Calculated properties

We ran EV93 on C16H8N2 [P-1] and found that its effective mass of electrons is 2.74 m_e. When monoclinic GeSi5 [P2/c] (ε_biax = +2% in the (001) plane) is calculated with MS2, the effective mass of electrons is 0.29 m_e. When monoclinic Mg2SnGe2O8 [C2/m] is calculated with HSE, the effective mass of electrons is 0.33 m_e. When PbMgAsO4F [C2/c] is calculated with r²SCAN, the effective mass of electrons is 0.97 m_e.